r2SCAN meta-GGA run on orthorhombic Sc5Sb2Te2 (Cmce), 121Sb Mössbauer resonance finished: Sb Mössbauer shift δ (w.r.t. InSb) = 1.65 mm/s, Sb Mössbauer quadrupole coupling constant e²qQ = -2.32 mm/s, V_zz at the Sb nucleus = 5.28 ×10²¹ V/m², (V_xx − V_yy)/V_zz at the Sb site = 0.54
r2SCAN meta-GGA run on orthorhombic Ca2CoRh4B4 (Fmmm) finished: N_3d(E_F) of Ca in states/(eV·Ca atom) = 0.14, N_3d(E_F) of Co in states/(eV·Co atom) = 0.69, N_4d(E_F) of Rh in states/(eV·Rh atom) = 0.32, N_2p(E_F) of B in states/(eV·B atom) = 0.29